{"compound": "Ga2Co3Nb", "space_group": "P4/mmm", "method": "r2SCAN meta-GGA", "number of electrons in occupied 4d states per Nb atom": 4.3, "centre of gravity of the occupied Nb 4d states with respect to the Fermi energy [eV]": -2.53, "number of electrons in occupied 3d states per Co atom": 7.9, "centre of gravity of the occupied Co 3d states with respect to the Fermi energy [eV]": -2.20, "number of electrons in occupied 4s states per Ga atom": 1.1, "centre of gravity of the occupied Ga 4s states with respect to the Fermi energy [eV]": -7.68}
{"compound": "InAuZr", "space_group": "P6_3/mmc", "method": "r2SCAN meta-GGA", "ΔHf [eV atom⁻¹]": -0.51}